Calculated properties

| Compound | Space group | Theory | Result |
|---|---|---|---|
| BaHgOsO₆ | C2, no. 5 | r2SCAN shifted to the HSE06 gap | index of refraction at 589 nm for light polarized 21° from the c-axis 2.33; refractive index at 589 nm in a direction 19° from the a axis 2.72; refractive index along the b axis at 589 nm 2.74 |
| Ce₂NiB₁₀ | Pbam, no. 55 | r2SCAN meta-GGA | magnetization M 0.10 μB per atom |